compound  case  theory  remark  result
abstraction TiI4(g) + H(g) → TiI3(g) + HI(g)  -  ωB97M-V//ωB97X-D3(BJ)  this method missed its lab check on transition metals' reaction enthalpies  enthalpy change from reactants to products at 298 K -101.5 kJ mol⁻¹; ΔG of reaction at 100 °C and 1 bar -125.8 kJ mol⁻¹; ΔG of reaction at 200 °C and 1 bar -132.6 kJ mol⁻¹; ΔG of reaction at 300 °C and 1 bar -139.1 kJ mol⁻¹; ΔG of reaction at 400 °C and 1 bar -145.6 kJ mol⁻¹
the gas-phase reaction Cu(Me-amd) → Cu + Me-amd  Me-amd: N,N'-dimethylacetamidinate  ωB97M-V//PBE0-D3(BJ)  not checked against measurements  molar enthalpy of reaction at 298 K 258.9 kJ mol⁻¹
gas-phase reaction ZnH(iBu) → Zn + isobutane  -  r2SCAN-D4//PBE0-D3(BJ)  not checked against measurements  reaction enthalpy change, ΔH_rxn (298 K) -24.4 kJ mol⁻¹
gas-phase protolysis Ir(acac)(CO)2 + HI → IrI(CO)2 + Hacac  Hacac: acetylacetone (enol), acac: acetylacetonate  ωB97M-V//ωB97X-D3(BJ)  this method missed its lab check on transition metals' reaction enthalpies  enthalpy change from reactants to products at 298 K 67.2 kJ mol⁻¹; ΔG of reaction at 100 °C and 1 bar 44.8 kJ mol⁻¹; ΔG of reaction at 200 °C and 1 bar 38.8 kJ mol⁻¹; ΔG of reaction at 300 °C and 1 bar 32.9 kJ mol⁻¹; ΔG of reaction at 400 °C and 1 bar 27.2 kJ mol⁻¹
homogeneous gas-phase silylation step MoO2Cl2 + Si2H6 → MoO2(SiH3)Cl + SiH3Cl  -  PBE0-D3(BJ)//ωB97X-D3(BJ)  not checked against measurements; a species has a lower, rearranged form  enthalpy change from reactants to products at 298 K 27.5 kJ mol⁻¹
gas-phase reaction Ru(cyclo[CHCHCHCHN])(EtCp) + SiH(NH2)3 → RuH(EtCp) + Si(NH2)3(cyclo[NCHCHCHCH])  second reactant: a molecular model of a hydride on nitride; surface modeled: silicon nitride  PW6B95-D3(BJ)//ωB97X-D3(BJ)  not checked against measurements  enthalpy change from reactants to products at 298 K 195.6 kJ mol⁻¹
gas-phase reaction Cr(acac)3 + NH3 → Cr(NH2)(acac)2 + Hacac  acac: acetylacetonato  PBE0-D3(BJ)  not checked against measurements  reaction enthalpy change, ΔH_rxn (298 K) 150.2 kJ mol⁻¹; reaction entropy change at 298 K, 1 bar 66 J/(mol K)
the gas-phase reaction CH3NCHC(CH2)OH → CH2NCHC(CH2)OH + H  -  PBE0-D3(BJ)  not checked against measurements  molar enthalpy of reaction at 298 K 332.2 kJ mol⁻¹; ΔS at 298 K and 1 bar 114 J/(mol K)
homogeneous gas reaction in which Rh(CH2CHCH2)3 and Al(CH3)2Cl swap ligands to yield Rh(CH2CHCH2)2Cl and Al(CH2CHCH2)(CH3)2  -  PBE0-D3(BJ)//ωB97X-D3(BJ)  not checked against measurements  enthalpy change from reactants to products at 298 K 110.5 kJ mol⁻¹
gas-phase reaction SiF(CH3)3 → C2H6 + SiFCH3  -  ωB97M(2)//PBE0-D3(BJ)  not checked against measurements  molar enthalpy of reaction at 298 K 249.7 kJ mol⁻¹
gas-phase ligand exchange Ir(C2H4)2Cp + Al(CH3)3 → Ir(C2H4)2(CH3) + Al(CH3)2Cp  -  r2SCAN-D4//ωB97X-D3(BJ)  not checked against measurements  enthalpy change from reactants to products at 298 K 130.9 kJ mol⁻¹
the gas-phase reaction SeH(NEt2) → Se + HNEt2  -  PBE0-D3(BJ)  not checked against measurements  reaction enthalpy change, ΔH_rxn (298 K) 128.1 kJ mol⁻¹; reaction entropy change at 298 K, 1 bar 132 J/(mol K)
gas-phase oxidative addition Ir(C2H4)Cp + CH3CH2I → Ir(C2H4)(C2H5)CpI  -  r2SCAN-D4//ωB97X-D3(BJ)  the same calculation in ωB97M-V missed its lab check on transition metals' reaction enthalpies  enthalpy change from reactants to products at 298 K -203.1 kJ mol⁻¹
the gas-phase reaction CH3C(CH2)NC(CH3)NCCH2 → CH3C(CH2)NCCH3 + CH2CN  -  r2SCAN-D4//PBE0-D3(BJ)  not checked against measurements  molar enthalpy of reaction at 298 K 223.3 kJ mol⁻¹
gas-phase reaction CHCF → CHC + F  -  CCSD(T)//PBE0-D3(BJ)  not checked against measurements  molar enthalpy of reaction at 298 K 534.9 kJ mol⁻¹
the gas-phase reaction Ge(iPr)4 → GeH(iPr)3 + propene  -  ωB97M-V//PBE0-D3(BJ)  not checked against measurements  reaction enthalpy change, ΔH_rxn (298 K) 96.5 kJ mol⁻¹; reaction Gibbs energy, Δ_rG, at T = 298 K and p = 1 bar 37 kJ mol⁻¹; reaction Gibbs energy, Δ_rG, at T = 500 K and p = 1 bar -4 kJ mol⁻¹; reaction Gibbs energy, Δ_rG, at T = 700 K and p = 1 bar -44 kJ mol⁻¹
the gas-phase protolysis TiF4 + HI → TiF3I + HF  -  PBE0-D3(BJ)//ωB97X-D3(BJ)  the same calculation in ωB97M-V missed its lab check on transition metals' reaction enthalpies  enthalpy change from reactants to products at 298 K 36.4 kJ mol⁻¹
gas-phase reaction Al(CH3)2F → Al(CH3)2 + F  -  ωB97M-V//PBE0-D3(BJ)  not checked against measurements  molar enthalpy of reaction at 298 K 675.6 kJ mol⁻¹
gas-phase reaction MoF6 + Si(NH2)(OSiH3)3 → Mo(NH2)F5 + SiF(OSiH3)3  second reactant: a molecular model of an amino group on oxide; surface modeled: silicon oxynitride  CCSD(T)//ωB97X-D3(BJ)  not checked against measurements  enthalpy change from reactants to products at 298 K -75.0 kJ mol⁻¹
ligand exchange between TaBr5 and SiH3N(CH3)2 to give Ta(N(CH3)2)Br4 and SiH3Br in the gas phase  -  ωB97M-V//ωB97X-D3(BJ)  not checked against measurements  enthalpy change from reactants to products at 298 K -43.0 kJ mol⁻¹; ΔG of reaction at 100 °C and 1 bar -43.5 kJ mol⁻¹; ΔG of reaction at 200 °C and 1 bar -43.5 kJ mol⁻¹; ΔG of reaction at 300 °C and 1 bar -43.5 kJ mol⁻¹; ΔG of reaction at 400 °C and 1 bar -43.5 kJ mol⁻¹
gas-phase reaction ZnCl(NiPr2) → ZnHCl + iPrN=CMe2  -  CCSD(T)//PBE0-D3(BJ)  not checked against measurements  reaction enthalpy change, ΔH_rxn (298 K) 101.1 kJ mol⁻¹
gas-phase reaction SiI3OCH(CH2N(CH3)2)(CH3) → SiI3OC(CH2)(CH3) + HN(CH3)2  -  ωB97M(2)//PBE0-D3(BJ)  not checked against measurements  molar enthalpy of reaction at 298 K 82.5 kJ mol⁻¹
the gas-phase reaction Mo(iPrCp)2H2 + H2 → Mo(iPrCp)H3 + iPrCpH  -  CCSD(T)//PBE0-D3(BJ)  not checked against measurements; a ground state's spin is unsure  reaction enthalpy change, ΔH_rxn (298 K) 355.0 kJ mol⁻¹
the gas-phase ligand exchange ScCl3 + AlH(CH3)2 → ScHCl2 + Al(CH3)2Cl  -  PW6B95-D3(BJ)//ωB97X-D3(BJ)  not checked against measurements  enthalpy change from reactants to products at 298 K 49.5 kJ mol⁻¹
gas-phase reaction In(NEt2)3 → In(NHEt)(NEt2)2 + C2H4  -  CCSD(T)//PBE0-D3(BJ)  not checked against measurements  reaction enthalpy change, ΔH_rxn (298 K) 72.3 kJ mol⁻¹
gas-phase reaction Rh(EtCp)(cod) → Rh(cod) + EtCp  cod: 1,5-cyclooctadiene  ωB97M-V//PBE0-D3(BJ)  not checked against measurements; unsure, as CCSD(T) disagrees  molar enthalpy of reaction at 298 K 385.7 kJ mol⁻¹
the gas-phase ligand exchange Al(CH3)2Cl + Si2H6 → AlH(CH3)Cl + CH3SiH2SiH3  -  CCSD(T)//ωB97X-D3(BJ)  not checked against measurements  enthalpy change from reactants to products at 298 K 9.5 kJ mol⁻¹
gas-phase reaction SiCl3CH3 → SiCl2CH3 + Cl  -  ωB97M(2)//PBE0-D3(BJ)  not checked against measurements  molar enthalpy of reaction at 298 K 470.9 kJ mol⁻¹
gas-phase reaction CH3CH(CH3)CH(CH3)CH3 → CH3C(CH3)C(CH3)CH3 + H2  -  r2SCAN-D4//PBE0-D3(BJ)  not checked against measurements  molar enthalpy of reaction at 298 K 110.2 kJ mol⁻¹
gas-phase reaction Cu(Me-amd) → CuH + CH3NC(CH3)NCH2  Me-amd: N,N'-dimethylacetamidinate  RPBE//PBE0-D3(BJ)  not checked against measurements  molar enthalpy of reaction at 298 K 108.0 kJ mol⁻¹
gas-phase reaction CH3NCCH2 → CH2CN + CH3  -  r2SCAN+rVV10//PBE0-D3(BJ)  -  molar enthalpy of reaction at 298 K 203.7 kJ mol⁻¹
gas-phase reaction Ni(acac)2 → Ni(acac)(CH3) + CH3C(O)CHCO  acac: acetylacetonate  RPBE//PBE0-D3(BJ)  not checked against measurements; a ground state's spin is unsure  molar enthalpy of reaction at 298 K 240.0 kJ mol⁻¹